We ran HSE06 hybrid DFT on Mg2Zr2Au2AgZn [P-4m2] and found that its average volume per atom is 18.5 A^3/atom.
We ran optB88-vdW on HfTiSe2Te2 [P-3m1, no. 164] and found that its ΔE_f is -1.04 eV/atom.
When MgYZn2In [I-4m2, no. 119] is calculated with DFT (PBEsol), the stiffness matrix element C33 is 111.2 GPa, the stiffness matrix element C44 is 39.40 GPa, the Poisson's ratio (Hill) is 0.292, the longitudinal sound velocity v_l (polycrystalline) is 4.404 km/s, the isotropic aggregate V_S is 2.389 km/s and the elastic Debye temperature θ_D is 290.8 K.
We ran rVV10 on ordered Hf0.2Ti0.8S2 [C2/m, no. 12] and found that its average volume per atom is 20.2 A^3/atom.
When Ga6AlAsSb6 [Imm2, no. 44] (-0.5% uniaxial strain along [100]) is calculated with r2SCAN meta-GGA, the energy difference ΔE with respect to the unstrained lattice is 0.205 meV/atom and the uniaxial stress (+ tensile, − compressive) is -0.472 GPa.
We ran PET-OMat-S (machine-learned potential) on AgPdSn [Imm2] (remark: without LO-TO splitting) and found that its highest Γ-point phonon frequency is 144 1/cm.
We ran r2SCAN meta-GGA on VNi [Pm-3m] and found that its electronic DOS in a window of about ±0.2 eV centered on the Fermi energy is 1.126 states/eV per atom, its average band velocity magnitude at E_F is 3.084 10⁵ m/s, its degree of spin polarisation around E_F is 9.30 % and its maximum local spin moment is 1.616 μ_B.
When Y2Pd2PBiO2 [P4mm, no. 99] is calculated with PBEsol+DMFT, the largest lasting magnetic moment of any d shell in the paramagnetic regime is 0.048 μ_B, the largest instantaneous d-shell magnetic moment is 0.773 μ_B and the quasi-particle mass in units of the bare band mass is 1.030.